CdSnHg2TeS3 (I4/mmm, no. 139); SevenNet-l3i5 (machine-learned potential) (remark: doubtful: the cell and its end members may not have kept one structure); mixing energy relative to CdSnHg2Te4 and CdSnHg2S4 in the P4/mmm structure 15.51 meV atom⁻¹